DFT results

ZnBe3Se4 [P-43m], carriers: holes
functional: a thermal average over PBEsol's bands (fitted to HSE06's, with spin-orbit coupling)
holes' conductivity mass on HSE06's bands: 0.654 mₑ

silicon carbide (SiC) [Pnnm], carriers: holes
functional: a thermal average over PBEsol's bands (fitted to HSE06's)
holes' conductivity mass on HSE06's bands: 1.149 mₑ